Calculated properties

| formula | space group | case | functional | remark | binding energy (positive if they attract) (v_Hf(-4) + H_i(+1) → v_Hf–H_i(-3)) [eV] |
|---|---|---|---|---|---|
| polar orthorhombic HfO2 | Pca21 | interstitial H neighboring a missing Hf atom (H_{i}–v_{Hf}) | PBE0 | v_Hf(-4) may not be converged; v_Hf can rearrange into a lower defect | 2.47 |